Simulation summary

formula	space group	functional	electron band mass [m_0]
Li2LaIrH8 (lithium lanthanum iridium hydride)	P-3	r²SCAN	0.70
K3NdY2Se6 (potassium neodymium yttrium selenide)	C2/m	r2SCAN+rVV10	0.54
YS3H3	P63/m	r²SCAN	0.58
LaY2ScSe6 (lanthanum yttrium scandium selenide)	R3	r2SCAN+rVV10	1.70
RbSF5	Pnma	r²SCAN	1.50
Ba3TeSe2	Immm	r2SCAN+rVV10	0.41
PtVSe4 (platinum vanadium selenide)	Cm	r2SCAN+rVV10	0.92
BiFePaO5 (bismuth iron protactinium oxide)	C2/c	r2SCAN+U	2.50
Ca4AsNTe	Cmcm	r2SCAN+rVV10	0.35
V6O7F5	P1	r2SCAN+U	6.20
KICl4	I4/mcm	r2SCAN+rVV10	1.10
NaPuO(PO4)	C2/c	r²SCAN	5.00
C15H18N2O5	P-1	r2SCAN+rVV10	13.00
YInTe2 (yttrium indium telluride)	C2/m	r2SCAN+rVV10	0.56
RbGeI2Br	Cm	r2SCAN+rVV10	0.19
RbNa2InF6 (rubidium sodium indium fluoride)	R3	r²SCAN	0.63
AgMn(IO3)3	P-1	r2SCAN+rVV10	2.10
Al2HgPo4	I-4	r2SCAN+rVV10	0.07
CrVO3 (chromium vanadium oxide)	R3c	r2SCAN+U	8.60
Cs3Nb2S11 (cesium niobium sulfide)	P21/c	r2SCAN+rVV10	6.50
C24H22CoN8O4S2	P-1	r2SCAN+rVV10	6.80
BaPdP2O8	C2/m	r²SCAN	1.90
BiSr4AsO	I4mm	r2SCAN+rVV10	0.29
K4La3NpTe8	R-3m	r2SCAN+rVV10	0.64